First-principles data

With MS-PBEl, we obtain for InSn (P-6m2) a density of electronic states g(E) within roughly 0.2 eV on either side of the Fermi level of 0.523 states/eV per atom.

Calculations on ordered HgSe0.8Te0.2 (P3m1) (under uniaxial strain of -1% in the [0001] direction) with r2SCAN yield an average strain perpendicular to the loading direction of 0.308 %.

With r2SCAN+D3(BJ), we obtain for C5FeO5 (C2/c) (+1.2% biaxial strain in the (100) plane) a m_e* of 4.00 m_e.

Calculations on C2CdMgO6 (R-3) (same cell size and shape as MgFeC2O6) with r2SCAN yield a ⟨d_NN⟩ of 1.448 angstrom and an average Cd-site bond length (6 nearest neighbors) of 2.247 angstrom.

Experiment gives Ar (Fm-3m) a bulk modulus of 2.7 GPa (solid, temperature above 0 K). Calculations on face-centered cubic Ar with rev-vdW-DF2 yield a bulk modulus B_0 of 4 GPa.

Calculations on GeS3Sn (P-31m) with rev-vdW-DF2 yield an E_form of -0.41 eV/atom.

With rVV10, we obtain for C29H23OP (Cc) (at 0.5 GPa) a largest O–ligand distance in the first coordination shell of 1.513 angstrom and a volumetric strain of -3.593 %.

Calculations on Pd3PtTe6 (R3m) with LDA (remark: doubtful: it includes the strain energy of another functional's geometry) yield an E_form of -0.29 eV/atom.

Calculations on La4SSbSe2 (Fmmm) with WC yield a calculated band gap of 0.00 eV.

Calculations on Ba2Al2O5 (P4/mmm) with MACE-MPA-0 (machine-learned potential) yield a lowest optical-branch frequency at the BZ center (negative for an imaginary mode) of 102.0 cm^-1.

Calculations on Ta4Ir5Sb5 (I-4) with HSE06 yield a calculated band gap of 1.59 eV.

Calculations on C2H6Zn (P2_1/c) (at 1 GPa) with LDA (remark: doubtful) yield a harmonic mean of the directional hole effective masses of 1.706 m_e.

Calculations on Pb4Se7Zn3 (R3m) (at 4 GPa) with PBEsol yield a volumetric strain of -5.471 %.

Calculations on Ba2PdNiSb2 (P-6m2) (+1.2% biaxial strain in the (0001) plane) with r2SCAN yield a net spin moment of 0.09 μ_B/atom.

Calculations on Ag2As4Mg2Sr3 (P-3m1) with PBEsol (remark: doubtful: the gap is so narrow that the bands may be crossed or inverted) yield a calculated band gap of 0.10 eV.

Calculations on CY (P-6m2) with HISS+SOC yield a calculated band gap of 0.00 eV.